{"compound": "TiGe3O8", "space_group": "C2/m", "system": "-1% biaxial strain in the (010) plane", "method": "PBE", "hole conductivity effective mass (directional harmonic mean) [m_e]": 1.405}
{"compound": "In4TeSe2S", "system": "sheet", "method": "r2SCAN", "hole conductivity effective mass (directional harmonic mean) [m_e]": 0.273}